With DFT (PBEsol), we obtain for the band of the Si-O stretch of OH bonded to Si (the lower in wavenumber of 2 such; 2 modes per cell) at the reacting site after the step O-H* + SiMe3(OMe) → O-SiMe2(OMe)* + CH4 on a-SiO2 with 4.1 surface OH sites per nm² (cell area 1.5 nm²) (remark: one small patch, and a learned potential made the glass; the product may have lower forms) a d_avg of the bonds involved in the stretching mode of 1.631 Å.